We ran MACE-MPA-0+D3(BJ) (machine-learned potential) on AlBiTaNbO8 (P2) (remark: doubtful: the cell and its end members may not have kept one structure) and found that its mixing energy relative to Bi₂TaNbO₈ and Al₂TaNbO₈ in the P2 structure is 80.69 meV/atom.